First-principles data

IrCoSi₄ (R3̄m, rhombohedral) by LDA => DOS within ~0.2 eV of E_F 0.346 states/eV per atom
FeCoB₂ (P2₁/m, monoclinic), +1.5% uniaxial strain along [001] by revPBE => DOS within ~0.2 eV of E_F 0.632 states/eV per atom, spin polarization near the Fermi level -66.04 %, highest spin moment of any atom 1.100 μ_B